Calculated properties

| crystal | space group | case | functional | remark | result |
|---|---|---|---|---|---|
| TaLiO3 | R3c | (10-11) facet, stepped LiNbO3-type slab (16.9 Å thick, 5.47 × 9.09 Å cell, 86° between cell vectors), one of its two surfaces, O at 0.68 Å depth below the top atom | r²SCAN | may depend on the slab's thickness; the slab may have begun to change phase, so it may depend on the thickness | Bader charge -1.29 e; shortest oxygen-tantalum distance 1.92 Å |
| HfSi2 | Cmcm | (110) facet, C49 (axes c < a < b), 17.7 Å slab with Si outermost on both sides, cut across a 0.70 Å interlayer gap, 3.64 × 15.05 Å reconstructed cell, Si atom 0.27 Å below the outermost atom on one of the two faces | r²SCAN | r2SCAN probably overstates the clean faces' magnetism; may depend on the slab's thickness; the slab may have begun to change phase, so it may depend on the thickness | Bader charge -0.65 e; nearest-neighbor Si-Si distance 2.461 Å; site-resolved magnetic moment 0.00 μB |